Computed values

the reaction H2O* → OH* + H* on Ru(0001) precovered with 6.9 Cl per nm², 1.02 nm² cell / rev-vdW-DF2 / O-H distance in the transition state (breaking bond) 1.50 Å / magnitude of the transition state's imaginary frequency (rigid slab) 1039 cm-1 / net Bader charge on the adsorbate in the transition state -0.34 e / zero-point correction to the forward barrier -0.22 eV